Ta2ZrN3 (space group P63/mmc), on the lattice of Ta2NbN3 by PBEsol → resistivity at 300 K 16.7 μΩ cm
Pd2GeSb (space group Pmc21, #26), on the lattice of Rh2GeSb by r²SCAN → resistivity at 300 K 23.8 μΩ cm
MoPt (space group Pmma, #51) by PBEsol → resistivity at 300 K 20.7 μΩ cm
NiCu2Pt (space group P4/mmm, #123) by PBEsol → resistivity at 300 K 6.6 μΩ cm
YIrGa5 (space group P4/mmm, #123) by r²SCAN → resistivity at 300 K 19.4 μΩ cm
BaAuGe3 (space group I4mm, #107) by PBEsol → resistivity at 300 K 17.5 μΩ cm
CaNiRuGe2 (space group I-4m2, #119) by r²SCAN → resistivity at 300 K 15.9 μΩ cm
Ca2Pt2Ga (space group Immm, #71) by r²SCAN → resistivity at 300 K 18.8 μΩ cm
WMo2Al (space group P42/mmc, #131) by PBEsol → resistivity at 300 K 20.0 μΩ cm
TaAgCu2 (space group P4/mmm, #123) by PBEsol → resistivity at 300 K 23.4 μΩ cm
Zr3BC3 (space group P4/mmm, #123) by r²SCAN → resistivity at 300 K 26.4 μΩ cm
TiMo5 (space group P-3m1, #164) by PBEsol → resistivity at 300 K 5.7 μΩ cm
MoAgPt (space group I4mm, #107), on the lattice of MoRhPt by r²SCAN → resistivity at 300 K 14.4 μΩ cm
Sc2RhZn3 (space group R-3m, #166) by r²SCAN → resistivity at 300 K 39.2 μΩ cm
Ga2TeSe (space group P4mm, #99) by PBEsol → resistivity at 300 K 28.7 μΩ cm
ZrTaGa (space group Imma) by r²SCAN → resistivity at 300 K 53.7 μΩ cm
HfZrMoPt (space group P4mm, #99) by PBEsol → resistivity at 300 K 19.2 μΩ cm
TaTiWMo (space group P4mm, #99) by PBEsol → resistivity at 300 K 14.2 μΩ cm
SrCu2Ge2 (space group I4/mmm) by PBEsol → resistivity at 300 K 10.9 μΩ cm
V3Al (space group Cmmm) by r²SCAN → resistivity at 300 K 46.4 μΩ cm
LaPtZnAl2 (space group I4mm, #107), on the lattice of SrPtZnAl2 by r²SCAN → resistivity at 300 K 23.8 μΩ cm
ZnScZr2 (space group P4mm), on the lattice of MgScZr2 by PBEsol → resistivity at 300 K 91.0 μΩ cm
RhCu4Al5 (space group P4/m, #83) by PBEsol → resistivity at 300 K 10.4 μΩ cm
Lu3GaN (space group Pm-3m, #221), on the lattice of Sc3GaN by PBEsol → resistivity at 300 K 19.1 μΩ cm
V3GaC2 (space group P63/mmc) by PBEsol → resistivity at 300 K 23.7 μΩ cm
Ta3Ir (space group Pm-3n) by PBEsol → resistivity at 300 K 21.4 μΩ cm
Au2AgSi (space group R-3m, #166) by PBEsol → resistivity at 300 K 12.9 μΩ cm
PtRh2 (space group I4/mmm, #139) by r²SCAN → resistivity at 300 K 7.3 μΩ cm
PdAuNiSn (space group P3m1, #156) by r²SCAN → resistivity at 300 K 15.5 μΩ cm
Sr2CuZn (space group Amm2, #38), on the lattice of Sr2IrZn by PBEsol → resistivity at 300 K 20.1 μΩ cm
Cu (space group Fm-3m, #225), +1% uniaxial strain along [001] by r²SCAN → resistivity at 300 K 1.7 μΩ cm [expt.: unstrained Cu (fcc, Fm-3m): resistivity = 1.7 μΩ cm (293 K)]
Ni2In2SnSb (space group P-4m2, #115), on the lattice of Au2In2SnSb by r²SCAN → resistivity at 300 K 55.8 μΩ cm